r2SCAN on HSE06 geometries run on β-trisilicon tetranitride (space group P63/m, No. 176), Ge_N defect, charge -2, spin 1/2, on the N site with 3 Si at a mean 1.74 Å, about Cs symmetry, nucleus: N with 3 Si at 1.72 to 1.76 Å, 3.09 Å from the atom with the most spin (remark: this charge is never the stable one) finished: ¹⁴N NQCC = -2.27 MHz, ∫(ρ↑ − ρ↓) dV over the atom's Voronoi cell = 0.059 electrons
r2SCAN on HSE06 geometries run on wurtzite AlN (space group P63mc), O on N's site next to a vacancy of Al, charge -1, spin 1/2, about C1 symmetry, nucleus: N with 3 Al at 1.80 Å, 3.45 Å from the atom with the most spin finished: ¹⁴N NQCC = -0.26 MHz, ∫(ρ↑ − ρ↓) dV over the atom's Voronoi cell = 0.083 electrons
r2SCAN on HSE06 geometries run on wurtzite GaN (space group P63mc), interstitial Co, charge +1, spin 1, about C3v symmetry, nucleus: N with 4 Ga at 1.94 to 2.06 Å and 1 Co at 2.13 Å, 2.13 Å from the atom with the most spin, mean of 3 alike finished: ¹⁴N NQCC = 0.62 MHz, ∫(ρ↑ − ρ↓) dV over the atom's Voronoi cell = 0.017 electrons